Calculated properties

hybrid DFT (HSE06) gives substitutional copper (Cu_Si) in Si-I (charge 0, spin 1/2, about Cs symmetry, nucleus: Si with 4 Si at 2.36 to 2.37 Å, 3.87 Å from the atom with the most spin, mean of 2 alike) (remark: not the lowest state that a search found; not HSE06's ground state; may be spin-contaminated; sensitive to the k-mesh; the isotropic part lacks core polarization) a Si-29 contact hyperfine constant of -12.4 MHz and an anisotropic HF interaction constant b for ²⁹Si (defined by A∥ = a + 2b) of -3.60 MHz.